Computed values

## InGaSe2 (indium gallium selenide) (space group P6_3mc, #186), -0.5% equibiaxial strain in (0001)
rev-vdW-DF2 results
computed electronic band gap: 0.4 eV

## BaCaTi2O6 (barium calcium titanium oxide) (space group Pm, #6)
MACE-MPA-0 (machine-learned potential) results
V/N: 13 Å3/atom

## SiGe (space group P3m1, #156)
Tersoff (force field) results
lowest ω_opt(Γ) (< 0 if imaginary): 55.81 1/cm

## RuPdZnPb intermetallic (space group P4mm, #99), -0.8% equibiaxial strain in (001)
PBEsol results
electronic density of states near the Fermi level (within about 0.2 eV): 0.441 states/eV per atom
avg. Fermi velocity v_F: 4.724 10⁵ m/s
strain energy: 1.319 meV atom⁻¹
mean in-plane stress σ_∥ (positive = tensile): -1.681 GPa